Simulation summary

| Formula | Symmetry | System | Functional | Remark | Result |
|---|---|---|---|---|---|
| MoTaTe₄ | P-6m2, No. 187 | - | LDA | doubtful: the average over energy may be far from the value at the Fermi level itself, and can even change the other way | density of states within about 0.4 eV of the Fermi level 0.447 states/eV per atom |
| Bi₂Se | P-3m1, No. 164 | point defect Te_{Se} (6-fold site), 1 in every 12 substituted | LDA | - | density of states within about 0.4 eV of the Fermi level 0.561 states/eV per atom |
| In₃GaSbP₃ | R3m, No. 160 | - | PET-OMat-S (machine-learned potential) | - | energy of formation -0.2 eV per atom |
| In₂SeS | R3m, No. 160 | 2D form, number of layers: 1 | PET-OMat-S (machine-learned potential) | doubtful: it includes the strain energy of another functional's geometry | energy of formation -0.5 eV per atom |